| formula | symmetry | system | functional | remark | result |
|---|---|---|---|---|---|
| the reaction Ru(chd)(CO)3(g) + AlH(CH3)2(g) → RuAl(s) + 1/2 chd(g) + 1/2 C6H6(g) + 3 CO(g) + 2 CH4(g) | - | chd: 1,3-cyclohexadiene | CCSD(T) with measured sublimation enthalpies and rev-vdW-DF2's formation energy of the solid | - | enthalpy change of the reaction at 298 K -1.17 eV |
| alpha-quartz O₂Si | P3₂21 | Zr_Si-C_O pair, charge +1, spin 1/2, about C1 symmetry, nucleus: Si with 4 O at 1.59 to 1.65 Å, 2.73 Å from the atom with the most spin | HSE06 | a lower, rearranged state exists | net spin within the atom's Voronoi cell 0.007 electrons; spin-up minus spin-down p occupation in the atom's PAW sphere 0.002 electrons; integrated d spin density inside the atomic PAW sphere 0.003 electrons |
| paraguanajuatite (Bi₂Se₃) | - | Cᵢ defect, growth conditions chosen to minimise the dopant's formation energy, C chemical potential 0 eV referenced to the element | r2SCAN+rVV10 with HSE06 band edges | a lower state may be missing; not checked against measurements | formation energy (charge +4, Fermi level at VBM) 2.57 eV; formation energy (charge +3, Fermi level at VBM) 2.99 eV; formation energy (charge +2, Fermi level at VBM) 3.41 eV; formation energy (charge +1, Fermi level at VBM) 3.85 eV; formation energy (charge 0, Fermi level at VBM) 4.37 eV; formation energy (charge -1, Fermi level at VBM) 5.23 eV |
| HfCpCl2 adsorbed on Hf/N-terminated HfN(100) | - | - | RPBE//rev-vdW-DF2 | the same calculation in rev-vdW-DF2 missed its lab check | E_form using solid Hf and CH₄, HCl and H₂ gases as references 1.72 eV |
| TaN | P-62m | Ca migration by the vacancy mechanism, on Ta's site, paired with a vacancy of Ta, rich limits set by the pure elements or spontaneous vacancies, ignoring other compounds | optB86b-vdW on r2SCAN geometries | the same calculation in r2SCAN missed its lab check; may not be converged with the cell's size; diffusion in real samples may be far faster | diffusion activation energy at the equilibrium vacancy concentration under Ta-rich conditions 7.00 eV; diffusion activation energy at the equilibrium vacancy concentration under N-rich conditions 4.32 eV |
| clean AlN(101̄0) | - | C atom (bonded to O and Mo; C-O 1.14 Å, C-Mo 2.06 Å; one of 2 alike) of intact adsorbed Mo(CO)6, surface coverage 1.08 nm⁻² | PBEsol ΔSCF on r2SCAN+rVV10 geometries | not checked against measurements; a bond of the surface opens | C 1s XPS chemical shift vs. C bonded to O and Mo in gaseous molybdenum hexacarbonyl -2.70 eV |
| the aqueous conversion of [Sn(C6H6O7)(H2O)] (distorted seesaw, singlet, ligand bound by 1 alcohol OH and 2 carboxyl O, protonated at carboxyl O and coordinated alcohol O) to [Sn(C6H6O7)] (trigonal pyramidal, singlet, ligand bound by 1 alcohol OH and 2 carboxyl O, protonated at carboxyl O and coordinated alcohol O) | - | balanced by liquid water; ligand, in any protonation state: citrate | PBE0-D3(BJ)/SMD//B3LYP-D4 with no outer waters | not checked against measurements | standard Gibbs energy change (ΔG°, 25 °C) 1.0 kJ/mol |
| amorphous Ga-Zn oxide (Ga:Zn = 5:1) | - | O atom (bonded to 1 Ga and 2 Zn; 3.11 Å from the defect) at interstitial H (charge -1; as a hydroxyl; nearest metals Ga at 2.3 Å, Ga at 2.4 Å, Ga at 2.6 Å, Ga at 2.7 Å and Zn at 3.1 Å) | HSE06 on r2SCAN geometries | such values missed their lab check; a learned potential made the glass; metals trap two of the electrons | ¹⁷O NMR quadrupolar coupling parameter C_Q 5.19 MHz |
| Si(OH)₃-OH + OH⁻ in water (Si-O bond cleavage) | - | associative attack at 1 molar etchant, with 6 more water molecules included explicitly | ωB97M-V/SMD//B3LYP-D4 | this method missed its lab check | effective activation Gibbs energy at 25 °C (maximum rise above the lowest preceding minimum, reactants included) 56.2 kJ/mol; base-10 logarithm of the per-bond Eyring rate in s⁻¹ at 25 °C and an etchant concentration of 1 mol L⁻¹ 2.9; log10 k_Eyring (second order, per bond, k in L mol⁻¹ s⁻¹, dilute limit, 25 °C) 6.2 |
| CH₃NHC adsorbed on the Co/Si-terminated CoSi₂(110) surface | - | - | rev-vdW-DF2 | - | nearest surface Co distance from adsorbate C 1.84 angstrom; nearest surface Si distance from adsorbate C 1.87 angstrom; r_max(C–N), adsorbate-internal bonds 1.46 angstrom; nitrogen–hydrogen bond length in the adsorbate 1.02 angstrom; carbon–hydrogen bond length in the adsorbate 1.10 angstrom |
| amorphous In-Ga oxide (In:Ga = 1:5) | - | O atom (neighbours Ga at 1.78 Å (which has 4 O), Ga at 1.86 Å (5 O); 2.41 Å from the defect) at an O vacancy (charge +2; the missing O was bonded to 3 Ga; nearest metals Ga at 1.9 Å, Ga at 2.2 Å, Ga at 2.8 Å, Ga at 3.0 Å and Ga at 3.3 Å), 1 eV broadening, energy scale calibrated to ZnO's measured peak | r2SCAN with half a core hole | not checked against measurements; a learned potential made the glass; includes a lasting rearrangement of the glass | O K-edge σ_abs at peak 1 of 3 1.07 Mb; O K-edge XANES peak height (absolute cross section, 2nd of 3 peaks) 1.17 Mb; peak absorption cross section σ_peak at the oxygen K edge (3rd peak out of 3) 0.46 Mb |
| diamond (C) | - | Naᵢ defect, q = -1, no scattering by free electrons or holes | HSE06 (partly with r2SCAN force constants) + T-matrix and Boltzmann transport | the same calculation in r2SCAN missed its lab check on dopants that give free carriers; from a small supercell, whose images affect the defect strongly | κ_lat(300 K) at a defect concentration of 1×10¹⁷ cm⁻³ 2590 W m⁻¹ K⁻¹; κL at 300 K with 1 × 10¹⁸ defects/cm³ 2380 W m⁻¹ K⁻¹; lattice thermal conductivity κl (300 K, 1e19 defects/cm³) 1500 W m⁻¹ K⁻¹; κL at 300 K with 1 × 10²⁰ defects/cm³ 581 W m⁻¹ K⁻¹ |